With PET-OMAD-S+D3(BJ) (machine-learned potential), we obtain for HfSiC2 (space group R3m) a formation energy of 0.00 eV/atom.